Simulation summary

Q: What does r²SCAN give for monoclinic Bi₂Sr₂O₂S₃ (#12)?
A: The density is 5.82 g cm⁻³, the E_hull (compound itself excluded from the hull) is -2 meV/atom and the cohesive energy is 4.24 eV/atom.

Q: What does r²SCAN give for Sc2SiAs (Cmcm)?
A: The density is 4.12 g cm⁻³, the E_hull (compound itself excluded from the hull) is 31 meV/atom, the cohesive energy is 5.10 eV/atom and the total density of states (TDOS) at EF is 0.30 per eV per atom.